{"compound": "amorphous In-Ga-Zn oxide (In:Ga:Zn = 2:1:1)", "system": "O atom (of a hydroxyl; neighbours In at 2.24 Å (which has 6 O), In at 2.39 Å (5 O), In at 2.44 Å (6 O); H at 0.993 Å; 0.99 Å from the defect) at interstitial H (charge -1; as a hydroxyl; nearest metals In at 2.5 Å, In at 2.7 Å, Zn at 2.8 Å, Zn at 2.8 Å and In at 2.9 Å)", "method": "HSE06 on r2SCAN geometries", "remark": "such values missed their lab check; a learned potential made the glass; the structure isn't a minimum in HSE06; metals trap two of the electrons, and in HSE06 such forms are almost never as stable as charge +1; includes a lasting rearrangement of the glass; the sign means little, as η is near 1", "¹⁷O NMR quadrupolar coupling parameter C_Q [MHz]": -5.12, "asymmetry parameter of the nuclear quadrupole interaction": 0.98}
{"compound": "amorphous InGaZnO4 (cooled at 270 K/ps)", "system": "O atom (bonded to 1 In, 1 Ga and 1 Zn at 1.86 to 2.22 Å), defect-free, quenched sample 7", "method": "r²SCAN", "remark": "such values missed their lab check; a learned potential made the glass", "¹⁷O NMR quadrupolar coupling parameter C_Q [MHz]": 3.94, "asymmetry parameter of the nuclear quadrupole interaction": 0.39}